Computed values

Within r2SCAN+rVV10//rev-vdW-DF2, the reaction Ru(dmbd)(CO)3* → Ru(CH3C(CH)C(CH2)CH3)(CO)3* + H* on Ru(10-15) precovered with 5.9 O per nm² (1.69 nm² cell, dmbd: 2,3-dimethylbutadiene) (remark: the same calculation in rev-vdW-DF2 missed its lab check on clean surfaces' barriers; the search may have missed a lower arrangement of the layer; the clean surface was searched harder than the layer; it binds differently on the clean surface) is found to have a transition-state energy relative to that on the clean surface, both referenced to the gas phase of 2.47 eV.